1. C12H12Cl4N2O2Pu (P-1): r2SCAN+rVV10 number of 2p electrons per nitrogen atom in filled states 3.4, mean energy of the filled nitrogen 2p states measured from the valence band edge -6.70 eV, number of 1s electrons per hydrogen atom in filled states 0.6, mean energy of the filled hydrogen 1s states measured from the valence band edge -5.98 eV, number of 6d electrons per plutonium atom in filled states 1.6, mean energy of the filled plutonium 6d states measured from the valence band edge -3.06 eV
2. InRhCa3 (Fmmm): r2SCAN number of 4d electrons per rhodium atom in filled states 9.0, mean energy of the filled rhodium 4d states measured from the Fermi level -1.75 eV, number of 5s electrons per indium atom in filled states 1.5, mean energy of the filled indium 5s states measured from the Fermi level -5.34 eV, number of 5p electrons per indium atom in filled states 3.0, mean energy of the filled indium 5p states measured from the Fermi level -1.50 eV
3. SrP2O6 (C2/c): r2SCAN number of 3p electrons per phosphorus atom in filled states 1.1, mean energy of the filled phosphorus 3p states measured from the valence band edge -5.23 eV, number of 2p electrons per oxygen atom in filled states 5.0, mean energy of the filled oxygen 2p states measured from the valence band edge -2.46 eV
4. Sc4CoNi2Pt (R-3m): r2SCAN number of 5d electrons per platinum atom in filled states 9.0, mean energy of the filled platinum 5d states measured from the Fermi level -4.18 eV
5. V2MgO5 (Cmcm): r2SCAN+U number of 3d electrons per vanadium atom in filled states 3.0, mean energy of the filled vanadium 3d states measured from the valence band edge -3.52 eV, number of 2p electrons per oxygen atom in filled states 5.0, mean energy of the filled oxygen 2p states measured from the valence band edge -4.00 eV
6. Sn7AgBa2 (P-4m2): r2SCAN number of 5p electrons per tin atom in filled states 2.9, mean energy of the filled tin 5p states measured from the Fermi level -3.02 eV
7. Al2Y4P (C2/m): r2SCAN number of 4d electrons per yttrium atom in filled states 2.0, mean energy of the filled yttrium 4d states measured from the Fermi level -1.76 eV, number of 3p electrons per aluminum atom in filled states 2.5, mean energy of the filled aluminum 3p states measured from the Fermi level -1.58 eV, number of 3p electrons per phosphorus atom in filled states 3.9, mean energy of the filled phosphorus 3p states measured from the Fermi level -3.17 eV
8. CaLa2NbO6 (R-3): r2SCAN number of 2p electrons per oxygen atom in filled states 4.9, mean energy of the filled oxygen 2p states measured from the valence band edge -5.17 eV
9. Ir2La2Si2B (C2/m): r2SCAN number of 5d electrons per lanthanum atom in filled states 2.2, mean energy of the filled lanthanum 5d states measured from the Fermi level -2.71 eV, number of 4f electrons per lanthanum atom in filled states 0.2, mean energy of the filled lanthanum 4f states measured from the Fermi level -2.08 eV, number of 5d electrons per iridium atom in filled states 7.9, mean energy of the filled iridium 5d states measured from the Fermi level -3.86 eV
10. BiGdBa2O6 (C2/m): r2SCAN number of 5p electrons per barium atom in filled states 5.9, mean energy of the filled barium 5p states measured from the valence band edge -10.60 eV, number of 5d electrons per gadolinium atom in filled states 1.4, mean energy of the filled gadolinium 5d states measured from the valence band edge -2.15 eV, number of 4f electrons per gadolinium atom in filled states 7.1, mean energy of the filled gadolinium 4f states measured from the valence band edge -1.76 eV
11. SnPtEr (P-62m): r2SCAN number of 5d electrons per erbium atom in filled states 2.1, mean energy of the filled erbium 5d states measured from the Fermi level -2.95 eV, number of 5d electrons per platinum atom in filled states 9.0, mean energy of the filled platinum 5d states measured from the Fermi level -3.82 eV, number of 5s electrons per tin atom in filled states 1.3, mean energy of the filled tin 5s states measured from the Fermi level -8.14 eV
12. VInF3 (C2/m): r2SCAN+U+rVV10 number of 5s electrons per indium atom in filled states 1.6, mean energy of the filled indium 5s states measured from the valence band edge -3.55 eV, number of 5p electrons per indium atom in filled states 0.7, mean energy of the filled indium 5p states measured from the valence band edge -4.61 eV, number of 3d electrons per vanadium atom in filled states 3.4, mean energy of the filled vanadium 3d states measured from the valence band edge -1.14 eV